## reaction Ru(dmbd)(CO)3* → Ru(CO)3* + dmbd* on Al-terminated RuAl(100) precovered with 14.9 Al per nm², 1.61 nm² cell, dmbd: 2,3-dimethylbutadiene
rev-vdW-DF2 results
remark: this method missed its lab check on clean surfaces' barriers; the surface itself rearranges; an adsorbed state may be short-lived; the barrier may be far too high, as the path may not begin at the reactant's lowest pose; the layer is metastable; only an estimate, as no saddle converged; further bonds break past the saddle
activation energy (E_a) relative to the adsorbed reactant state: 1.38 eV

## CH2CHCH2* → CH2CHCH* + H* on Co/Si-terminated CoSi2(110)
RPBE//rev-vdW-DF2 results
activation energy (E_a) relative to the adsorbed reactant state: 0.73 eV

## SiHCl3* → SiHCl2* + Cl* on F-precovered, Si-terminated tetragonal WSi2(112) (14.5 F/nm²), slab cell with a surface area of 1.24 nm²
r2SCAN+rVV10//rev-vdW-DF2 results
remark: the same calculation in rev-vdW-DF2 missed its lab check on clean surfaces' barriers; the surface itself rearranges; the layer rearranges into a lower form than its reference; the layer has a lower arrangement that the search missed; counts from the reactant's rearranged layer; the top may be too high, as its layer is in a higher form than the reactant's; may include a further rebuilding of the surface; only an estimate, as no saddle converged
activation energy (E_a) relative to the adsorbed reactant state: 2.66 eV

## reaction TaCp2N* → TaCp2* + N* on N-terminated ε-TaN(10-11)
RPBE//rev-vdW-DF2 results
remark: an adsorbate's ring lies on the surface, and has nearly left its metal; the saddle has no imaginary mode on a rigid slab; the barrier may be far too high, as the path may not begin at the reactant's lowest pose
activation energy (E_a) relative to the adsorbed reactant state: 1.85 eV

## reaction Ir(C2H4)2(acac)* → Ir(CH3C(O)CC(CH3)O)(C2H4)2* + H* on Ir(111) precovered with 2.5 acac per nm², 1.61 nm² cell, acac: acetylacetonate
r2SCAN+rVV10//rev-vdW-DF2 results
remark: the same calculation in rev-vdW-DF2 missed its lab check on clean surfaces' barriers; the barrier may be far too high, as the path may not begin at the reactant's lowest pose
activation energy (E_a) relative to the adsorbed reactant state: 0.70 eV

## reaction Al(dmap)I* → AlI* + dmap* on Al/Cu-terminated η2-CuAl(001) (axes b < c < a), dmap: 1-dimethylamino-2-propoxide
r2SCAN+rVV10//rev-vdW-DF2 results
remark: the same calculation in rev-vdW-DF2 missed its lab check; DFT didn't follow the whole path
activation energy (E_a) relative to the adsorbed reactant state: 1.34 eV

## the reaction Al(CH3)2Cl* → Al(CH3)2* + Cl* on Al/Rh-terminated RhAl(110) precovered with 3.0 CH2CHCH2 per nm², 1.01 nm² cell
optB88-vdW//rev-vdW-DF2 results
remark: the same calculation in rev-vdW-DF2 missed its lab check on clean surfaces' barriers
activation energy (E_a) relative to the adsorbed reactant state: 0.67 eV
transition-state energy relative to the gas-phase reactant: -0.86 eV
transition-state destabilisation relative to the clean surface, both energies referenced to the gas (positive = less stable): 0.59 eV

## reaction AlH(N(CH3)3)* → Al(N(CH3)3)* + H* at aluminum-terminated Ni2Al3(10-11)
RPBE//rev-vdW-DF2 results
activation energy (E_a) relative to the adsorbed reactant state: 0.35 eV

## the reaction Ni(CH3C(O)CHC(CH2)O)(acac)* → Ni(acac)* + CH3C(O)CHC(CH2)O* on Ni/Si-terminated NiSi(010) (axes b < a < c), acac: acetylacetonate
optB88-vdW//rev-vdW-DF2 results
remark: the same calculation in rev-vdW-DF2 missed its lab check; the surface itself rearranges; a lower path, on which other bonds change too, may exist
activation energy (E_a) relative to the adsorbed reactant state: 0.38 eV

## CH3CHOH* dissociation to CH3CHO* + H* at the (111) surface of platinum
RPBE//rev-vdW-DF2 results
remark: the top lies below the separated reactants or products
activation energy (E_a) relative to the adsorbed reactant state: 0.49 eV

## conversion of adsorbed CH3CH(CH3)OH to adsorbed CH3C(CH3)OH plus adsorbed hydrogen on Ru(0001) covered beforehand by 1.3 COD per nm², 1.59 nm² cell, cod: 1,5-cyclooctadiene
RPBE//rev-vdW-DF2 results
remark: the reactant is unbound in this method, so this means little
activation energy (E_a) relative to the adsorbed reactant state: 1.14 eV

## splitting of CH3N(CH3)CHCH2* into N(CH3)2* and CH2CH* on the NiAl(100) surface with aluminum as the outermost layer
rev-vdW-DF2 results
remark: this method missed its lab check
activation energy (E_a) relative to the adsorbed reactant state: 1.00 eV
transition-state energy relative to the gas-phase reactant: -1.42 eV

## surface reaction AlH(CH3)2(a) → AlH(CH3)(a) + CH3(a) on Al-terminated Al3Ti(110) with I preadsorbed at 6.4 atoms nm⁻², slab cell with a surface area of 1.4 nm²
r2SCAN+rVV10//rev-vdW-DF2 results
remark: the same calculation in rev-vdW-DF2 missed its lab check on clean surfaces' barriers; the surface itself rearranges; the layer rearranges into a lower form than its reference; an adsorbed state may be short-lived; the layer has a lower arrangement that the search missed; counts from the reactant's rearranged layer
activation energy (E_a) relative to the adsorbed reactant state: 0.55 eV

## reaction SiHCl3* → SiHCl2* + Cl* on Si-terminated MnP-type RhSi(011) (axes b < a < c) precovered with 3.8 CH2CHCH2 per nm², slab cell with a surface area of 1.58 nm²
RPBE//rev-vdW-DF2 results
remark: the layer has a lower arrangement that the search missed; the layer rearranges into a higher form than its reference, and a lower one may exist; the saddle is mainly another motion than the bond's breaking; further bonds break past the saddle
activation energy (E_a) relative to the adsorbed reactant state: 0.93 eV

## reaction SiH3CH3* → CH3* + SiH3* on Si-terminated tetragonal MoSi2(112) precovered with 3.6 (Cp) per nm², slab cell with a surface area of 1.65 nm²
RPBE//rev-vdW-DF2 results
remark: the barrier may be too high, as the path starts above the reactants' lowest state; the layer rearranges into a higher form than its reference, and a lower one may exist; the search may have missed a lower arrangement of the layer; the reactant is unbound in this method, so this means little
activation energy (E_a) relative to the adsorbed reactant state: 3.14 eV

## elementary step SiH2CH3* → SiHCH3* + H* on the Si-terminated (210) surface of HfSi (cell with b < c < a)
r2SCAN+rVV10//rev-vdW-DF2 results
remark: the same calculation in rev-vdW-DF2 missed its lab check
activation energy (E_a) relative to the adsorbed reactant state: 0.31 eV

## surface reaction Mo(C6H6)2* → Mo(cyclo[CCHCHCHCHCH])(C6H6)* + H* on Mo(110) with a preadsorbed CO coverage of 9.1 per nm², slab cell with a surface area of 1.75 nm²
r2SCAN+rVV10//rev-vdW-DF2 results
remark: the same calculation in rev-vdW-DF2 missed its lab check on clean surfaces' barriers; the program warned about an electronic state; the barrier may be too low, as DFT didn't follow the whole path; DFT didn't follow the whole path
activation energy (E_a) relative to the adsorbed reactant state: 0.94 eV

## F transfer from adsorbed TiF4 to the surface, leaving adsorbed TiF3, on Si-terminated C54-TiSi2(111) already bearing 8.8 CH3 per square nanometer, slab cell with a surface area of 1.36 nm²
r2SCAN+rVV10//rev-vdW-DF2 results
remark: the same calculation in rev-vdW-DF2 missed its lab check on clean surfaces' barriers; the surface itself rearranges; the layer rearranges into a higher form than its reference, and a lower one may exist; may include a further rebuilding of the surface; DFT didn't follow the whole path
activation energy (E_a) relative to the adsorbed reactant state: 1.13 eV
transition-state energy relative to the gas-phase reactant: 0.79 eV
transition-state destabilisation relative to the clean surface, both energies referenced to the gas (positive = less stable): 0.91 eV

## the reaction Rh(CH2CHCHCH2)(Cp)* → Rh(cyclo[CCHCHCHCH])(CH2CHCHCH2)* + H* on Rh(100)
r2SCAN+rVV10//rev-vdW-DF2 results
remark: the same calculation in rev-vdW-DF2 missed its lab check; an adsorbate's ring lies on the surface, and has nearly left its metal; it probably has a faster way to split
activation energy (E_a) relative to the adsorbed reactant state: 0.42 eV

## reaction Ti(CH3)2(Cp)* → Ti(CH3)2* + (Cp)* on Si/Ti-terminated Ti5Si3(0001)
r2SCAN+rVV10//rev-vdW-DF2 results
remark: the same calculation in rev-vdW-DF2 missed its lab check; run without spin, with rev-vdW-DF2's change with spin added; the program warned about an electronic state; the saddle has no imaginary mode on a rigid slab; the barrier may be far too high, as the path may not begin at the reactant's lowest pose; an earlier saddle may be higher
activation energy (E_a) relative to the adsorbed reactant state: 0.65 eV

## Hf(NH2)Br3*-to-Hf(HBr)(NH)Br2* step over the Hf/N-terminated HfN(100) facet
optB88-vdW//rev-vdW-DF2 results
remark: the same calculation in rev-vdW-DF2 missed its lab check
activation energy (E_a) relative to the adsorbed reactant state: 3.07 eV

## the reaction Cu(hfac)(vtms)* → Cu(vtms)* + hfac* on Al-terminated θ-CuAl2(001) precovered with 1.6 CH3CH(CH2)CH3 per nm², 1.83 nm² cell, hfac: hexafluoroacetylacetonate, vtms: vinyltrimethylsilane, SiC5H12
RPBE//rev-vdW-DF2 results
remark: the layer has a lower arrangement that the search missed
activation energy (E_a) relative to the adsorbed reactant state: 0.34 eV
transition-state energy relative to the gas-phase reactant: -0.69 eV

## bond scission in SiHCl3* yielding SiCl3* + H* on Si-terminated TaSi2(10-12) after adsorption of an additional 7.9 Si atoms nm⁻², slab cell with a surface area of 1.53 nm²
r2SCAN+rVV10//rev-vdW-DF2 results
remark: the same calculation in rev-vdW-DF2 missed its lab check on clean surfaces' barriers
activation energy (E_a) relative to the adsorbed reactant state: 0.62 eV
reverse activation barrier from the separately adsorbed products: 0.89 eV
transition-state energy relative to the gas-phase reactant: 0.14 eV

## reaction Al(CH3)3* → Al(CH3)2* + CH3* on Al/Sc-terminated Al3Sc(111) precovered with 4.3 N(CH3)2 per nm², slab cell with a surface area of 1.16 nm²
rev-vdW-DF2 results
remark: this method missed its lab check on clean surfaces' barriers; the surface itself rearranges; the saddle has no imaginary mode on a rigid slab; the layer rearranges into a higher form than its reference, and a lower one may exist; the barrier may be too low, as DFT didn't follow the whole path
activation energy (E_a) relative to the adsorbed reactant state: 1.23 eV

## the reaction CHNH* → HCN* + H* on Al-terminated D023-ZrAl3(110)
rev-vdW-DF2 results
remark: this method missed its lab check
activation energy (E_a) relative to the adsorbed reactant state: 1.24 eV

## reaction SiH2I2* → SiH2I* + I* on Si-terminated NbSi2(10-12) precovered with 7.8 CH3 per nm², slab cell with a surface area of 1.53 nm²
optB88-vdW//rev-vdW-DF2 results
remark: the same calculation in rev-vdW-DF2 missed its lab check on clean surfaces' barriers; the surface itself rearranges; an adsorbed state may be short-lived; it may split as it lands; the saddle has no imaginary mode on a rigid slab; the layer rearranges into a higher form than its reference, and a lower one may exist; may include a further rebuilding of the surface; an earlier saddle may be higher
activation energy (E_a) relative to the adsorbed reactant state: 0.93 eV

## the reaction H2* → 2 H* on Al/Ir-terminated IrAl(110) precovered with 4.9 I per nm², 1.02 nm² cell
r2SCAN+rVV10//rev-vdW-DF2 results
remark: the same calculation in rev-vdW-DF2 missed its lab check on clean surfaces' barriers; it may split as it lands
activation energy (E_a) relative to the adsorbed reactant state: 1.03 eV